DFT results

When tetragonal AgIr4Y5 in P4/mmm, No. 123 is calculated with DFT-r2SCAN, the unscreened Drude plasma energy is 3.89 eV, the lowest principal unscreened plasma frequency is 3.59 eV, the lowest plasmon excitation energy is 11.12 eV, the negative of the ratio of the real to the imaginary part of the permittivity at 633 nm is 1.0, the α_s (opaque sample) is 37 % and the fraction of daylight transmitted by a 10-nm-thick film is 49 %.
When C11H15Cl2N2O3Re in P21 is calculated with r²SCAN+rVV10, the calculated E_gap is 1.39 eV.